First-principles data

aqueous-phase reaction of OH⁻ with Ge(GeH$_3$)F$_2$-GeH$_3$ (Ge cluster model) that breaks the Ge-Ge bond, with 3 extra explicit water molecules and 1 M etchant, via an associative route by LC-ωPBE-D3(BJ)/SMD//B3LYP-D4 (remark: this method missed its lab check; the change with temperature is unreliable; ωB97M-V's barriers for Ge and SiGe are far above those from measured etch rates) => lg(k/s⁻¹) per bond from Eyring theory at 80 °C and c(etchant) = 1 mol/L -3.8